First-principles data

compound & symmetry & case & method & remark & result \\
\hline
Al3 La2 Si1 Zn4 & C222 & substitutional Ga on the Zn site (site 2 of 3), substitution level 1/12 & DFT (r2SCAN) & - & ΔE_sub -0.26 eV \\
Al1 As2 B4 P1 Sb2 & Imm2 & - & PET-MAD-S 1.6 (machine-learned potential) & - & formation energy 0.07 eV/atom \\
Au2 Co1 La5 & Pbam & (010) surface, d_slab = 18.6 Å & hybrid DFT (HSE06) & doubtful: it includes the strain energy of another functional's geometry & surface formation energy 0.76 J/m2 \\
Ca5 In4 Zn1 & - & (110)-oriented slab, about 8 Å thick, with thallium in place of the outermost indium & DFT (r2SCAN) & - & electronic density of states near the Fermi level (within about 0.2 eV) 0.675 states/eV per atom \\
Ag1 Au1 Mn1 & I4mm & (110) surface, d_slab = 7.1 Å & hybrid DFT (HSE06) & doubtful: it includes the strain energy of another functional's geometry & surface formation energy 0.90 J/m2 \\
Ac2 Br2 Si1 & P-3m1 & - & HSE06+D3(BJ) & - & calculated direct gap E_g,dir 0.893 eV \\
Ag2 O4 P1 & Fddd & (001) surface, d_slab = 14.8 Å & DFT (LDA) & - & work function 7.37 eV \\
Si1 Ti5 & Cmmm & (100) surface, d_slab = 7.8 Å & BEEF-vdW & - & work function 4.01 eV \\
Ag2 Ca1 Ge2 & I4/mmm & - & mBEEF & - & electronic density of states near the Fermi level (within about 0.4 eV) 0.316 states/eV per atom \\
Fe4 Ge2 Y1 & P4_2/mnm & (100) surface, d_slab = 7.1 Å & hybrid DFT (HSE06) & - & net magnetic moment μ 1.58 μB/atom \\
Ga5Al2As2Sb5 & P1 & neutral As-on-Sb antisite (site 2 of 5), 28-atom cell & DFT (PBEsol) & - & calculated gap between the highest occupied and lowest unoccupied levels 0.022 eV \\
Cl2 Cu3 H6 Ni1 O6 & R-3m & neutral O vacancy, 36-site supercell & DFT (r2SCAN) & - & average outward movement of the atoms coordinating the defect site -1.226 Å; maximum host-atom displacement 1.310 Å \\
Co1 Ga1 Mn2 & F-43m & substitutional Ti on the Co site, 12.5% Ti doping & BEEF-vdW & doubtful & electronic density of states near the Fermi level (within about 0.4 eV) 0.898 states/eV per atom; spin polarisation near the Fermi level -25.73 %; total spin moment per cell 57.58 Bohr magnetons; highest spin moment of any atom 3.296 Bohr magnetons \\
Sb6Se6TeS2 & Cm & - & rev-vdW-DF2 & - & formation energy -0.27 eV/atom \\
C2 Nb2 V1 & - & (001)-oriented slab, film thickness ~11 Å, plane indexed on the ordered lattice, W replacing the outermost V atoms & hybrid DFT (HSE06) & - & electronic density of states near the Fermi level (within about 0.2 eV) 0.467 states/eV per atom \\
Rh1 Y6 Zn5 & Cmmm & - & DFT (PBEsol) & - & lowest ω_opt(Γ) (< 0 if imaginary) 52.32 cm-1 \\
Bi1 In3 Te1 & P2_1/m & - & hybrid DFT (HSE06) & doubtful: it includes the strain energy of another functional's geometry & formation energy -0.09 eV/atom \\
titanium monosilicide & Cmcm & (010) surface, d_slab = 4.7 Å & HSE12s & doubtful: it includes the strain energy of another functional's geometry & surface formation energy 1.76 J/m2 \\
ordered Sn0.125Si0.875 & P2_1/m & substitutional Ga on the Sn site, substitution level 1/8 & DFT (PBEsol) & doubtful: the cell isn't fully relaxed & electronic density of states near the Fermi level (within about 0.4 eV) 0.140 states/eV per atom \\
kyanite (Al2SiO5) & - & substitutional Mo on the Si site (site 2 of 2), substitution level 1/4 & r2SCAN+rVV10 & - & total spin moment per cell 2 Bohr magnetons; highest spin moment of any atom 1.096 Bohr magnetons \\
IrAsTe & P21/c & (001) surface, 12.4 Å film & DFT (LDA) & doubtful: it includes the strain energy of another functional's geometry & surface formation energy 1.25 J/m2 \\
Hf1 Pt2 Se3 Te3 & Cm & substitutional Cl on the Te site (site 3 of 3), substitution level 1/12 & HSE06+D3(BJ) & - & calculated gap between the highest occupied and lowest unoccupied levels 0.000 eV; calculated largest E_g near the Fermi energy 0.274 eV \\
Fe1 N1 Zr3 & Cmcm & (110) surface, d_slab = 6.2 Å & DFT (r2SCAN) & - & nearest-neighbor distance averaged over all atoms 2.204 Å; film thickness t from the outermost nuclear positions 5.078 Å; separation of the closest pair of atoms 2.085 Å \\
Al1 Ga1 In4 P6 & P3m1 & neutral P vacancy (site 2 of 6), 48-site supercell & hybrid DFT (HSE06) & doubtful & total spin moment per cell 0.500 Bohr magnetons; highest spin moment of any atom 0.059 Bohr magnetons \\
Ge2 Lu1 O7 Y1 & C2 & - & AM05 & - & hole effective mass m_h* harmonically averaged over directions 2.086 m0; energy of mixing ΔE_mix (reference states: Lu2Ge2O7 and Y2Ge2O7, both in space group C2/m) -5.433 meV/atom \\
Nb1 S3 Se1 W1 & - & neutral S on the Se site in a sheet, pure-element reservoirs, 36-atom supercell & rev-vdW-DF2 & doubtful: it includes the strain energy of another functional's geometry & E_f -0.67 eV \\
Al3 La12 Mg1 & P4/mmm & neutral La vacancy (site 4 of 5), pure-element reservoirs, 32-atom supercell & r2SCAN-L & doubtful: it includes the strain energy of another functional's geometry & E_f 1.22 eV \\
C1 Cr1 Mo1 N1 & P3m1 & (11-20) surface, d_slab = 8.3 Å & DFT (PBEsol) & - & work function 4.28 eV \\
Nb2S5 & C2/c & - & DFT (r2SCAN) & - & density ρ 3.605 g/cm3; nearest-neighbor distance averaged over all atoms 2.278 Å; a 15.22 Å; length of lattice vector b 6.348 Å; c 6.907 Å; angle β between the conventional lattice vectors a and c 107.1 ° \\
Ag1 S2 Sc5 Se6 & R3m & - & hybrid DFT (HSE06) & - & density ρ 4.219 g/cm3; nearest-neighbor distance averaged over all atoms 2.560 Å; a 7.827 Å; c 19.37 Å; average distance from S to its 4 nearest neighbors 2.580 Å; average distance from Se to its 4 nearest neighbors 2.686 Å \\
Pt3 S3 Se5 V1 & Cm & free-standing 2D crystal, thickness of 2 layers & DFT (PBEsol) & - & net magnetic moment μ 0.08 μB/atom \\
Cu1 Ga1 Ir1 Zn1 & - & (100)-oriented slab, about 10 Å thick, with gold in place of the outermost copper & DFT (r2SCAN) & - & work function 4.62 eV \\